DFT results

CaMgLa4Zn6 (I4/mmm) | r2SCAN+D3(BJ) | E_form -0.26 eV per atom
Nb₂Al₃ (C2/m), (110) surface plane, film thickness 9.7 Å | DFT (PBEsol) | surface energy per unit area 2.40 J/m2
PbSe₂ (lead diselenide) (I4/mcm), (100) surface plane, film thickness 12.8 Å | HISS+SOC | theoretical smallest valence-to-conduction band gap at the same k-point 0.945 eV
Ti₄Ta₃NbC₈ (P1̄), sulfur on the carbon site (site 4 of 4), 1 out of 16 | r2SCAN meta-GGA | ΔE_sub 0.80 eV
Sc2InN3 (Pmmn), (010) surface, 9.1 Å film | HSEsol | electron affinity (EA) 2.32 eV
RuAgBi₂O₆ (R3), neutral copper interstitial, cell size N_atoms = 30 | r2SCAN+rVV10 | cell spin magnetic moment 8 μ_B | highest spin magnetic moment among all atomic sites 1.560 μ_B
YRuCo₂Ga₄ (R3̄m), tin on the gallium site (13-fold site), 1 out of 16 | PET-OMAD-S (machine-learned potential) | ΔE_sub 0.70 eV
Sc₅FeZn₄ (P4/mmm), aluminum on the zinc site (next to 8 Sc and 6 Zn), 1 out of 16 | r2SCAN+rVV10 | density of states within about 0.4 eV of the Fermi energy 0.673 states/eV per atom